Simulation summary

When the process GaCl3(C2H4)(g) + e⁻ → GaCl2(C2H4)(g) + Cl⁺(g) + 2e⁻ is calculated with B2GP-PLYP-D3(BJ)//ωB97X-D3(BJ) (remark: not checked against measurements), the thermochemical threshold energy at 0 K is 17.01 eV.
We ran r²SCAN-D4//ωB97X-D3(BJ) on the gas-phase dissociative electron attachment e⁻ + SiCl(NMe2)3 → SiCl(NMe2)2 + NMe2⁻ (remark: not checked against measurements) and found that its thermochemical threshold energy at 0 K is 3.40 eV.
We ran r²SCAN-D4//ωB97X-D3(BJ) on the gas-phase ion-pair formation e⁻ + TiCl2Br2 → TiCl2Br⁺ + Br⁻ + e⁻ (remark: not checked against measurements) and found that its thermochemical threshold energy at 0 K is 8.75 eV.
When the gas-phase dissociative electron attachment e⁻ + ZnEt(tBu) → Zn(tBu)⁻ + C2H5 is calculated with r²SCAN-D4//ωB97X-D3(BJ) (remark: not checked against measurements), the thermochemical threshold energy at 0 K is 1.63 eV.
We ran r²SCAN-D4//ωB97X-D3(BJ) on the gas-phase dissociative ionization e⁻ + HfCl2(NMe2)2 → HfCl2(NMe2)⁺ + NMe2 + 2 e⁻ (remark: not checked against measurements) and found that its thermochemical threshold energy at 0 K is 10.76 eV.
When the process AlH(NH2)(g) + e⁻ → Al(NH2)(g) + H⁺(g) + 2e⁻ is calculated with r²SCAN-D4//ωB97X-D3(BJ) (remark: not checked against measurements), the thermochemical threshold energy at 0 K is 15.60 eV.
We ran B2GP-PLYP-D3(BJ)//ωB97X-D3(BJ) on the gas-phase dissociative ionization e⁻ + Zn(OMe)2 → Zn(OMe) + OCH3⁺ (rearranged) + 2 e⁻ (remark: not checked against measurements) and found that its thermochemical threshold energy at 0 K is 10.71 eV.
When the gas-phase dissociative electron attachment e⁻ + WF(NH2) → W(NH2)⁻ + F is calculated with ωB97M-V//ωB97X-D3(BJ) (remark: not checked against measurements; a ground state's spin is unsure), the thermochemical threshold energy at 0 K is 5.61 eV.